Computed values

DFT (PBEsol) predicts that AlMn (Pm-3m, #221) (+0.8% (001) biaxial strain) has a density of 5.502 g/cm3, a mean nearest-neighbor separation of 2.523 Å, a minimum first-shell distance around Al of 2.523 Å, a d_max from Al to its first coordination shell of 2.523 Å and an out-of-plane strain ε_⊥ for the (001) orientation of -1.707 %. Experiment gives unstrained AlMn (τ (L1_0), P4/mmm) a density of 5.2 g/cm³.
DFT-LDA gives C8H20Cu2I2N4S4 (P-1, #2) (-0.75% (010) biaxial strain) a calculated band gap E_g of 2.05 eV.
HSE06+D3 gives BSe (R-3m, #166) (at p = 1 GPa) a mean atomic volume of 15.8 A^3/atom.
PET-OMat-S (machine-learned potential) gives Ir4VGe3 (I4/mmm, #139) a G_H of 32.42 GPa, a Young's modulus (Voigt–Reuss–Hill average) of 91.96 GPa, an elastic stiffness coefficient c11 of 214.2 GPa, an elastic stiffness coefficient c12 of 198.3 GPa, an elastic stiffness coefficient c13 of 136.4 GPa and an elastic stiffness coefficient c33 of 318.8 GPa.
hybrid DFT (HSE06) gives TlBiF6 (Fm-3m, #225) ([001] axis strained by +2.4%, remaining dimensions unchanged) a calculated minimum direct band gap of 4.287 eV, a directionally averaged hole effective mass (harmonic mean) of 0.695 m_0, an E_strain of 5.944 meV atom⁻¹ and a longitudinal stress in uniaxial tension (+) or compression (−) of 3.935 GPa.
DFT (PBEsol) gives Ni2LaO4 (I41/a, #88) an incompressibility of 171 GPa.
DFT (r2SCAN) gives Hg2Pb3SSe4 (R3m, #160) a directionally averaged hole effective mass (harmonic mean) of 0.475 m_0.
DFT (r2SCAN) predicts that Au4In (Imma) has an electronic DOS in a window of about ±0.2 eV centered on the Fermi energy of 0.298 states/eV per atom.
DFT (PBEsol) predicts that KBaP (F-43m) has a formation energy from the elements of -0.70 eV per atom.
DFT (PBEsol) gives WNb2Hf2C5 (R3m, #160) (R3m ordering, 30% unlike pairs) a calculated band gap E_g of 0.00 eV.
mBEEF predicts that L12 Pd3Ti (+1.2% (111) biaxial strain) (remark: doubtful: the average over energy may be far from the value at the Fermi level itself, and can even change the other way) has an electronic DOS in a window of about ±0.2 eV centered on the Fermi energy of 0.413 states/eV per atom and an average v_F of 2.473 10⁵ m/s.
DFT (r2SCAN) predicts that 1T-PtS2 (sheared by +2.25% between the [11-20] and [0001] axes) (remark: doubtful) has an electron band mass of 0.30 m_0.
SevenNet-0 (machine-learned potential) predicts that CuSrS2 (P4/mmm, #123) has a mean atomic volume of 22.3 A^3/atom.
DFT (PBEsol) predicts that In5RhSc (P4/mmm, #123) ([100] axis strained by +1%, remaining dimensions unchanged) has an electronic DOS in a window of about ±0.2 eV centered on the Fermi energy of 0.334 states/eV per atom, an E_strain of 0.898 meV atom⁻¹ and a longitudinal stress in uniaxial tension (+) or compression (−) of 1.420 GPa.
r2SCAN+rVV10 predicts that PbCd2SiAs4 (I-42m, #121) (remark: doubtful: it includes the strain energy of another functional's geometry) has a formation energy from the elements of -0.07 eV per atom.
DFT (r2SCAN) predicts that MnSb4 (Fmmm, #69) has a mean atomic volume of 27.4 A^3/atom.